Simulation summary

Co₂PtNiAlSi (space group I2₁2₁2₁, #24), ε_biax = -0.5% in the (100) plane / PBEsol / lowest optical phonon at the zone centre (negative if imaginary) 87.61 cm⁻¹
rhombohedral KNbO₃ / r2SCAN / lowest optical phonon at the zone centre (negative if imaginary) 185.2 cm⁻¹